At the r2SCAN+rVV10 level, the (0 0 1) face of La-Ni-Au compound LaNiAu2 (space group Cmcm) (7.5 Å film) shows a surface energy of 1.52 J/m².